DFT results

According to r²SCAN, Al3 Mo2 Zn9 (space group P-3m1) has a total magnetic moment per atom of 0.00 μB per atom. According to HSE, N1 Si1 (space group Pbca) has a total magnetic moment per atom of 0.00 μB per atom. At the r²SCAN level, In1 Mg3 N1 (space group Pm-3m) shows a total magnetic moment per atom of 0.00 μB per atom. According to r²SCAN+rVV10, Li2 N2 Na1 Ni2 (space group Cmmm) has a total magnetic moment per atom of 0.00 μB per atom. According to r²SCAN, Ti2Ga (space group I4/mcm) has a total magnetic moment per atom of 0.00 μB per atom. At the r²SCAN+rVV10 level, In1 K2 P2 Rb1 (space group Ibam) shows a total magnetic moment per atom of 0.00 μB per atom. At the r²SCAN+rVV10 level, α-K2ZnBr4 shows a total magnetic moment per atom of 0.00 μB per atom. According to optB86b-vdW, Br1 F1 Rb3 (space group P3m1) has a total magnetic moment per atom of 0.00 μB per atom. At the GGA-PBEsol level, Ca1 H1 N1 (space group R3m) shows a total magnetic moment per atom of 0.00 μB per atom. According to r²SCAN, Au1 Bi1 O2 (space group C2/m) has a total magnetic moment per atom of 0.00 μB per atom. At the rev-vdW-DF2 level, In2NbMoS4 (space group Pmm2) shows a total magnetic moment per atom of 0.00 μB per atom. At the HSE level, Na2CaTa2O7 (space group I4/mmm) shows a total magnetic moment per atom of 0.00 μB per atom. According to r²SCAN+rVV10, Al2 As2 K2 O7 (space group P6_3mc) has a total magnetic moment per atom of 0.00 μB per atom. According to r²SCAN, I3 Rb2 Tl1 (space group P-3m1) has a total magnetic moment per atom of 0.00 μB per atom. According to r²SCAN, orthorhombic ZnGeN2 (space group Pna21) has a total magnetic moment per atom of 0.00 μB per atom. According to r²SCAN, Cl1 F1 H1 Rb1 (space group R3m) has a total magnetic moment per atom of 0.00 μB per atom. At the r²SCAN+rVV10 level, Ni1 Si1 Th1 (space group I4_1md) shows a total magnetic moment per atom of 0.00 μB per atom. According to r²SCAN, H1 Li2 O4 P1 (space group Pnma) has a total magnetic moment per atom of 0.00 μB per atom. According to r²SCAN, Ge2 Li2 O5 (space group C2/m) has a total magnetic moment per atom of 0.00 μB per atom. According to r²SCAN, Au4 Ca4 K7 Li4 (space group I4/mmm) has a total magnetic moment per atom of 0.00 μB per atom. According to r²SCAN+rVV10, Ag2 Be1 Ge1 Te4 (space group I-4) has a total magnetic moment per atom of 0.00 μB per atom. According to r²SCAN, Cl3 Sc1 (space group Pm-3m) has a total magnetic moment per atom of 0.00 μB per atom. According to r²SCAN+rVV10, Hg1 O4 Re1 (space group P2_1/c) has a total magnetic moment per atom of 0.00 μB per atom. According to HSE, K4CaZnO4 (space group I222) has a total magnetic moment per atom of 0.00 μB per atom.